Simulation summary

BiPuTe (I4/mmm); r2SCAN+rVV10; theoretical density 10.55 g cm⁻³; energy relative to competing phases 23 meV atom⁻¹; cohesion energy 3.95 eV atom⁻¹; DOS at E_F 0.19 per eV per atom
BaFe2OSe2 (P4/mmm); r²SCAN; theoretical density 5.92 g cm⁻³; energy relative to competing phases 112 meV atom⁻¹; cohesion energy 4.52 eV atom⁻¹
LuRh2Sb (Fm-3m, cubic); r²SCAN; theoretical density 11.94 g cm⁻³; energy relative to competing phases 33 meV atom⁻¹; cohesion energy 5.22 eV atom⁻¹; DOS at E_F 0.88 per eV per atom
zavaritskite (BiOF) (P4/nmm); rev-vdW-DF2; theoretical density 9.20 g cm⁻³; energy relative to competing phases -31 meV atom⁻¹ [experiment: density = 9 g/cm³ (zavaritskite, synthetic)]
MgNi2O4 (Imma, orthorhombic); r2SCAN+U; theoretical density 4.91 g cm⁻³; energy relative to competing phases -1 meV atom⁻¹
ErPdAl (P-62m); GGA-PBE; theoretical density 8.45 g cm⁻³; energy relative to competing phases 9 meV atom⁻¹; DOS at E_F 0.69 per eV per atom
Cs2NaTiF6 (R-3m, rhombohedral); GGA-PBE; theoretical density 4.04 g cm⁻³; energy relative to competing phases -24 meV atom⁻¹; cohesion energy 4.52 eV atom⁻¹
jeppeite (potassium hexatitanate); r²SCAN; theoretical density 3.57 g cm⁻³; energy relative to competing phases -21 meV atom⁻¹; cohesion energy 6.38 eV atom⁻¹ [experiment: density = 3.3 g/cm³ (single crystal, whisker)]